Simulation summary

formula; space group; functional; remark; average Fe-site bond length (12 nearest neighbors) [Å]
FeRu3; C2/m, #12; r2SCAN; not the ground state; 2.663